DFT (LDA) run on rhombohedral AlInAsSb(112̄0) surface [R3m], 3.9 Å film finished: electron affinity = 4.06 eV
HSE06@PBE run on BSbO4 [I-4], (100) surface, 4.8 Å film finished: electron affinity = 2.12 eV
DFT (PBEsol) run on monoclinic AlGaO3 [C2/m], (100) surface, 20.9 Å film finished: electron affinity = 4.32 eV
HSE06@PBE run on hexagonal SiSn(101̄0) surface [P6₃mc], 3.7 Å film, hydrogen-capped finished: electron affinity = 3.14 eV